DFT (LDA) run on 1T-TiS2 [P-3m1] finished: density of states within about 0.4 eV of the Fermi level = 0.259 states/eV per atom
DFT (r2SCAN) run on LaLuH4 [P4/nmm, tetragonal], (2+2) SL finished: density of states within about 0.4 eV of the Fermi level = 0.241 states/eV per atom
r2SCAN+rVV10 run on ScCoPtAg [Pmmm, orthorhombic] finished: density of states within about 0.4 eV of the Fermi level = 0.511 states/eV per atom, spin polarisation near the Fermi level = -47.44 %, largest spin moment on one atom = 1.582 μB
optB88-vdW run on Nb4Rh4SbAs3 [P-43m, cubic] finished: density of states within about 0.4 eV of the Fermi level = 1.039 states/eV per atom
hybrid DFT (HSE06) run on Ti3NbB4 [Cm] finished: density of states within about 0.4 eV of the Fermi level = 0.323 states/eV per atom, shear modulus (Hill average) = 217.8 GPa, Young's modulus (Hill average) = 502.7 GPa, highest zone-centre vibration of the computed cell = 757.0 cm⁻¹, energy of mixing from NbB and TiB in the Cmcm structure = -7.329 meV/atom, Poisson's ratio (Hill average) = 0.154
DFT (LDA) run on TbOs2Si2 [I4/mmm] finished: density of states within about 0.4 eV of the Fermi level = 1.905 states/eV per atom, largest spin moment on one atom = 5.898 μB [measured: ordered moment = 8.85 μB (for Tb)]
MVS run on Ga7NP3Bi3 [R3m, rhombohedral] finished: density of states within about 0.4 eV of the Fermi level = 0.151 states/eV per atom
DFT (LDA) run on Ba2Mn2FeCoP4 [C222, orthorhombic] finished: density of states within about 0.4 eV of the Fermi level = 0.800 states/eV per atom
DFT-PBEsol run on Y4HfZrN6 [C2/m, monoclinic], -1.2% equibiaxial strain in (001) finished: density of states within about 0.4 eV of the Fermi level = 0.185 states/eV per atom, energy relative to the unstrained cell = 5.333 meV/atom, mean in-plane stress, positive in tension = -5.464 GPa
r2SCAN+SOC run on IrSi2 [Cmce, orthorhombic] finished: density of states within about 0.4 eV of the Fermi level = 0.217 states/eV per atom
WC run on B5AlN4As2 [P3m1, trigonal] finished: density of states within about 0.4 eV of the Fermi level = 0.098 states/eV per atom
optB86b-vdW run on MoW3C4 [Cm] finished: density of states within about 0.4 eV of the Fermi level = 0.440 states/eV per atom